When Ba2SrSeO6 (Fm-3m) is calculated with r²SCAN, the volumetric mass density is 6.07 g/cm³, the formation energy with respect to competing phases is -52 meV atom⁻¹ and the crystal binding energy relative to isolated atoms is 4.85 eV atom⁻¹.
When neutral V_Bi in telluronevskite (Bi3TeSe2) (P-3m1) (Bi-rich limit) is calculated with r2SCAN+rVV10, the ΔE_f is 1.2 eV.